First-principles data

We ran Boltzmann equation in the hybrid HSE06 on monoclinic AgAuO$_2$ [P2$_1$/c, #14] (temperature: 300) and found that its average lattice thermal conductivity at 300 K from the Boltzmann transport equation (HSE06) is 8.85 W m-1 K-1, its κ$_L$ along the lowest-κ direction at 300 K (HSE06, BTE) is 7.07 W m-1 K-1, its HSE06 Boltzmann-transport lattice thermal conductivity anisotropy (highest/lowest direction) at 300 K is 1.70, its phonon ⟨Γ/ω⟩ at 300 K (HSE06, BTE) is 1.21 % and its off-diagonal fraction κ$_{OD}$/κ$_L$ at 300 K from phonon Boltzmann transport at the HSE06 level is 1.25 %.